Calculated properties

Crystal	Case	Theory	Remark	Result
N(CH3)2 adsorbed on Al/Ru-terminated RuAl(110)	in-plane cell area 1.01 nm²	optB88-vdW//rev-vdW-DF2	not checked against measurements	adlayer energy of formation normalized per adsorbate, 1.0 adsorbates per nm², reference gases CH4, NH3 and H2 1.21 eV; adlayer energy of formation normalized per adsorbate, 2.0 adsorbates per nm², reference gases CH4, NH3 and H2 1.21 eV; adlayer energy of formation normalized per adsorbate, 3.0 adsorbates per nm², reference gases CH4, NH3 and H2 1.23 eV; adlayer energy of formation normalized per adsorbate, 3.9 adsorbates per nm², reference gases CH4, NH3 and H2 1.23 eV; adlayer energy of formation normalized per adsorbate, 4.9 adsorbates per nm², reference gases CH4, NH3 and H2 1.35 eV; adlayer energy of formation normalized per adsorbate, 5.9 adsorbates per nm², reference gases CH4, NH3 and H2 1.70 eV
Rh(100) surface with adsorbed single Rh atoms	in-plane cell area 1.16 nm²	optB88-vdW//rev-vdW-DF2	not checked against measurements; lies above a mixture of thinner and denser layers in rev-vdW-DF2	ΔEf per adsorbate at 3.4 nm^-2 vs. Rh(s), mean 0.35 eV; ΔEf per adsorbate at 5.2 nm^-2 vs. Rh(s), mean 0.33 eV; ΔEf per adsorbate at 6.9 nm^-2 vs. Rh(s), mean 0.20 eV; ΔEf per adsorbate at 8.6 nm^-2 vs. Rh(s), mean 0.19 eV; ΔEf per adsorbate at 10.3 nm^-2 vs. Rh(s), mean 0.13 eV; ΔEf per adsorbate at 12.0 nm^-2 vs. Rh(s), mean 0.07 eV
CH3O adsorbed on Ir(100)	in-plane cell area 1.19 nm²	rev-vdW-DF2	at best metastable in rev-vdW-DF2; a forced packing, past saturation	adlayer energy of formation normalized per adsorbate, 11.8 adsorbates per nm², reference gases CH4, H2O and H2 1.68 eV
atomic fluorine adsorbed as a layer on Al-terminated Ni2Al3(10-11)	in-plane cell area 1.21 nm²	rev-vdW-DF2	not checked against measurements	adlayer formation energy per adsorbate at 0.8/nm², with gas-phase F2 as the reference state -4.81 eV; adlayer formation energy per adsorbate at 4.1/nm², with gas-phase F2 as the reference state -4.71 eV
adlayer of atomic Ni on Ni/Si-terminated NiSi(010) (axes b < a < c)	in-plane cell area 1.16 nm²	RPBE//rev-vdW-DF2	not checked against measurements; the surface itself rearranges	ΔEf per adsorbate at 3.5 nm^-2 vs. Ni(s), mean -0.56 eV; ΔEf per adsorbate at 6.9 nm^-2 vs. Ni(s), mean -0.39 eV
an adlayer of NH2 on Al-terminated NiAl(100)	1.0 nm² cell	optB88-vdW//rev-vdW-DF2	not checked against measurements; the surface itself rearranges; at best metastable in rev-vdW-DF2	E_form per adsorbate (mean, 13.1 nm⁻², reference states NH3(g), H2(g)) -0.97 eV
an adlayer of acac on Al/Cu-terminated θ-CuAl2(101)	1.88 nm² cell, acac: acetylacetonate	r2SCAN+rVV10//rev-vdW-DF2	not checked against measurements; at best metastable in rev-vdW-DF2; lies above a mixture of thinner and denser layers in rev-vdW-DF2	adlayer energy of formation normalized per adsorbate, 2.7 adsorbates per nm², reference gases CH4, H2O and H2 4.23 eV
Al-terminated D023-ZrAl3(110) slab with adsorbed atomic C	in-plane cell area 1.47 nm²	optB88-vdW//rev-vdW-DF2	not checked against measurements; the surface itself rearranges; at best metastable in rev-vdW-DF2; lies above a mixture of thinner and denser layers in rev-vdW-DF2; may be far too high, as forms that rebuild the surface were set aside	E_form per adsorbate (mean, 8.2 nm⁻², reference states CH4(g), H2(g)) 1.78 eV
an adlayer of CH3O on Co/Si-terminated CoSi2(110)	1.21 nm² cell	r2SCAN+rVV10//rev-vdW-DF2	not checked against measurements; the surface itself rearranges	adlayer energy of formation normalized per adsorbate, 10.7 adsorbates per nm², reference gases CH4, H2O and H2 0.61 eV
an adlayer of atomic N on Al/Cu-terminated η2-CuAl(001) (axes b < c < a)	1.23 nm² cell	rev-vdW-DF2	not checked against measurements; the surface itself rearranges; lies above a mixture of thinner and denser layers in rev-vdW-DF2	adlayer formation energy per adsorbate at 2.4/nm², with gas-phase N2 as the reference state -0.61 eV; adlayer formation energy per adsorbate at 4.1/nm², with gas-phase N2 as the reference state -0.69 eV; adlayer formation energy per adsorbate at 6.5/nm², with gas-phase N2 as the reference state -0.78 eV